Computed values

With ωB97X-D3(BJ), we obtain for the transition state of the gas-phase silylation Ni(CH2CHCH2)Cp + Si2Cl6 → Ni(SiCl3)Cp + SiCl3CH2CHCH2 (step 2 of the 2-step path with 2S+1 = 1) a Si-C distance (bond that the reaction forms) of 1.97 Å and a Si-C Mayer bond order (bond that the reaction forms) of 0.76.
Calculations on the etch step (*N)2(*NH)SiF + HF(g) → (*N)2SiF2···*NH2 (HF adding across the Si-N back bond (to *NH); biaxially strained by -4%) on β-Si3N4(0001) with NH2 and NH coverages of 6.0 and 6.0 nm⁻² (in-plane cell area of 1.38 nm²) with HSE06-D3(BJ)//r²SCAN+rVV10 with a ωB97M-V cluster correction (remark: r2SCAN+rVV10 missed its lab check on barriers; a lower path may exist) yield an activation barrier (from the adsorbed state) of 1.87 eV.